crystal  symmetry  system  method  remark  energy difference ΔE with respect to the R3m arrangement having 40% dissimilar-atom pairs [meV/atom]
NaBiS$_2$ (sodium bismuth sulfide)  Pm  -  PET-OMAD-S (machine-learned potential)  -  42.39
ordered Mg$_{0.25}$Cd$_{0.5}$Zn$_{0.25}$Te  R3m  R3m atomic arrangement with 30% mixed pairs  LDA  doubtful: it includes the strain energy of another functional's geometry  0.661
ordered Ba$_{0.5}$Sr$_{0.5}$LaNO  R3m  R3m atomic arrangement with 10% mixed pairs  BEEF-vdW  doubtful: it includes the strain energy of another functional's geometry  42.60
indium bismuth selenide (InBiSe$_2$)  Cm  -  HISS+SOC  doubtful: it includes the strain energy of another functional's geometry  -28.45